DFT results

According to SevenNet-l3i5 (machine-learned potential), a neutral Te vacancy in Fe$_{3}$GeTe$_{2}$ (FGT) (space group No. 194) (36-atom cell, chemical potentials of the pure elements) (remark: doubtful: it includes the strain energy of another functional's geometry) has a formation energy of 1.79 eV.